the reaction CH3OH* → CH3O* + H* on Mo(321) precovered with 1.2 C6H6 per nm², 1.67 nm² cell / harmonic transition-state theory on optB88-vdW//rev-vdW-DF2 (remark: the same calculation in rev-vdW-DF2 missed its lab check on clean surfaces' barriers) / log10 of the forward rate constant in s⁻¹ (200 °C) 11.1 / log10 of the forward rate constant in s⁻¹ (300 °C) 11.4 / log10 of the forward rate constant in s⁻¹ (400 °C) 11.7 / log10 of the backward rate constant in s⁻¹ (300 °C, per site at unit coverages) -5.3
otherwise Cl-passivated Si(001)-(2 × 1) surface, reaction GeH3SiH3(g) → GeH3* + SiH3* (dissociative adsorption) at the two atoms of one dimer (bare Si and bare Si), 2.36 nm² surface cell / transition-state theory on HSE06-D3(BJ)//r2SCAN+rVV10 with a ωB97M-V cluster correction (remark: r2SCAN+rVV10 missed its lab check on barriers; a lower path may exist) / log10 of the rate of crossing the barrier in s⁻¹ (from the gas at 1 Torr, per free site, 400 °C) -0.2 / log10 of the rate of crossing the barrier in s⁻¹ (from the gas at 1 Torr, per free site, 600 °C) 0.3 / log10 of the rate of crossing the barrier in s⁻¹ (from the gas at 1 Torr, per free site, 800 °C) 0.7 / log10 of the rate of crossing the barrier in s⁻¹ (from the gas at 1 Torr, per free site, 1000 °C) 0.9 / log10 of the rate constant of crossing the barrier in s⁻¹ (from the adsorbed state, 400 °C) 5.1 / log10 of the rate constant of crossing the barrier in s⁻¹ (from the adsorbed state, 600 °C) 6.8
second saddle point on the path by which F⁻ cleaves the Ge–Si bond of the SiGe model compound GeH2(SiH3)-SiH3 in water, 1 further explicit water, etchant at 1 mol/L, direct path with no adduct; at this point: H transfer / B3LYP-D4/C-PCM / Ge-Si distance (bond to the leaving group) 4.292 Å / magnitude of the imaginary frequency 1148 cm-1
isolated slab with 6 metal-atom layers built from bulk ferroelectric Pca21 HfO2 in the (100) orientation, polar axis along c, 1×2 cell, no passivation, 2 Hf replaced by Lu with 1 vacant O site(s) per 51 Å² cell, dopants in the middle layers / PBEsol on r2SCAN+rVV10 geometries (remark: not checked against measurements; the doped film is only metastable; includes a rearrangement of a face) / solution energy (taking up bixbyite Lu2O3 and giving off monoclinic HfO2) 0.550 eV per Lu / magnitude of the change on doping in the vacuum-level step 0.34 eV
Mn at the Ru(0001)/bilayer graphene coincidence interface, 1 solute per 0.82 nm², 13:16 surface-cell coincidence, twist 13.9°, graphene strain -1% and -1% / RPBE+D4 (remark: the same calculation in r2SCAN missed its lab check; an idealized interface, with no sites tried inside the graphene; its dispersion energy is unsure; its electronic state is unsure) / Rice-Wang change in the work of separation per solute atom (negative if embrittling) (solute on the graphene fracture surface) 3.76 eV
O vacancy in the near-interface region of amorphous Al2O3 on (001)-oriented bixbyite In2O3, d = 1.1 Å from interface 2 into a-Al2O3, first shell 3 Al / 1 In / r2SCAN (remark: one site in one model; one charge is only metastable; a nearby site is lower; a lower state of another sort isn't counted; not converged with the cell's size; a lower structure may be missing; the same calculation in HSE06 missed its lab check) / transition level above valence band of bixbyite In2O3 (+2/0) 3.01 eV
t-HfO2 (101) slab in vacuum (P42/nmc, 6 cation layers), 3.6 × 3.6 × 5.2 Å indexing cell, 2 H2O per face, 2 Hf replaced by La and 1 missing O per 45 Å² cell, dopants in the middle layers / PBEsol on r2SCAN+rVV10 geometries (remark: not checked against measurements; the doped film is only metastable) / solution energy (taking up hexagonal La2O3 and giving off monoclinic HfO2) -0.176 eV per La
amorphous Ga-Zn-O with Ga:Zn = 2:1, O atom (neighbours Ga at 1.93 Å (which has 4 O), Ga at 1.97 Å (5 O), Ga at 1.99 Å (3 O), Zn at 2.07 Å (4 O); 3.2 Å from the defect) at an O vacancy holding one H (charge 0; as H on metal; the missing O was bonded to 3 Ga; nearest metals Ga at 1.7 Å, Ga at 2.0 Å, Ga at 2.0 Å, Zn at 3.5 Å and Ga at 3.5 Å) / HSE06 on r2SCAN geometries (remark: not checked against measurements; a learned potential made the glass; this form is never the stable one in HSE06) / isotropic ¹⁷O hyperfine coupling -59.1 MHz / principal ¹⁷O hyperfine value (smallest in size) -52.1 MHz / principal ¹⁷O hyperfine value (middle in size) -52.2 MHz / principal ¹⁷O hyperfine value (largest in size) -73.0 MHz
InSb:Cd (F-43m, N_Cd = 4.5×10²⁰ cm⁻³, 3.12% of In sites), non-SOC calculation, ordered array of charge-neutral dopants, undoped r2SCAN+rVV10 cell parameters / r2SCAN (remark: the same calculation in HSE06 missed its lab check) / theoretical change in the band gap (undoped host with as many holes in jellium) 0.004 eV / rise of the absorption edge (undoped host with as many holes in jellium) 0.407 eV / optical effective mass (undoped host with as many holes in jellium) 0.377 m_e / unscreened plasma energy (undoped host with as many holes in jellium) 1.28 eV
bare amorphous Al2O3, surface Al atom (bonded to 4 O, and to Cl of the adsorbate; 1.0 Å below the adsorbate-free surface's top heavy atom) beside intact adsorbed TiCl4, coverage 0.90 per nm² / r2SCAN ΔSCF on r2SCAN+rVV10 geometries (remark: its lab check passed, but had no case like this; one small patch, and a learned potential made the glass; at best metastable, as a reacted form is lower) / core-level Al 2p3/2 binding-energy shift (relative to the substrate's own line) 0.54 eV / initial-state part of the Al 2p3/2 shift (relative to the substrate's own line) 0.65 eV / final-state (screening) part of the Al 2p3/2 shift (relative to the substrate's own line) -0.11 eV
gas-phase reaction SiF2(CH3)2 + HF → SiF3CH3 + CH4 / ωB97X-D3(BJ) / Si-C distance (reacting bond in the first reactant) 1.85 Å / Si-C Mayer bond order (reacting bond in the first reactant) 1.15 / Hirshfeld charge on the Si in the first reactant 0.52 e / H-F distance (reacting bond in the second reactant) 0.93 Å / H-F Mayer bond order (reacting bond in the second reactant) 0.97
m-ZrO2, Cl-Mg pair (Cl_O–Mg_Zr), charge -2, spin 1/2, on the O site with 3 Zr at a mean 2.09 Å, about C1 symmetry, nucleus: O with 4 Zr at 2.12 to 2.29 Å, 2.12 Å from the atom with the most spin / r2SCAN on HSE06 geometries / quadrupole coupling eQVzz/h of ¹⁷O -0.32 MHz / net spin on the atom (in its Voronoi cell) 0.068 electrons
SiF4 precursor or reactant on an unpassivated β-Si3N4(0001) surface, coverage 0.67 per nm², reacted: split into SiF3 (on N and Si) and F (on Si), 1 Si-F bond opened / HSE06-D3//r2SCAN+rVV10 (remark: not checked against measurements; the surface is metastable, as it has a lower form; other products may be lower) / reactive adsorption energy from the gas (negative if exothermic) -4.10 eV
fluorinated β-Ga2O3(010), θ(F) = 11.6 nm⁻², ligand transfer F* + SiH2Cl2 → Cl* + SiH2FCl, which hands Cl to a top Ga atom (originally bonded to 3 F and 2 O), surface unit cell of 1.37 nm² / RPBE//r2SCAN+rVV10 (remark: r2SCAN+rVV10 missed its lab check on barriers; a lower path may exist; a more strongly bound state lies off this path; the ligand ends on another atom; the surface is metastable, as it has a lower form) / overall barrier (largest rise from any state to a later one, desorption included) 0.58 eV
C-type Y2O3, substitutional Fe impurity at the Y site, 6-coordinate Y site, mean Y–O bond length 2.28 Å, spin-only moments 3 μB (charge +2) and 4 μB (charge +1) / r2SCAN (remark: a lower electronic state was found; from an extrapolated curve; such values missed their lab check) / relaxation energy (charge +2, from the geometry of charge +1) 1.04 eV / Huang Rhys factor (charge +2, from the geometry of charge +1) 24
reaction Cu(hfac)2(g) + CH3CH(CH3)OH(g) → Cu(s) + 2 Hhfac(g) + CH3C(CH3)O(g), Hhfac: hexafluoroacetylacetone (enol), hfac: hexafluoroacetylacetonate / rev-vdW-DF2 (remark: this method missed its lab check, putting depositions too far uphill) / electronic reaction energy -0.32 eV / reaction free energy with each gas at 1 bar (200 °C) -1.39 eV / reaction free energy with each gas at 1 bar (300 °C) -1.59 eV / reaction free energy with each gas at 1 bar (400 °C) -1.79 eV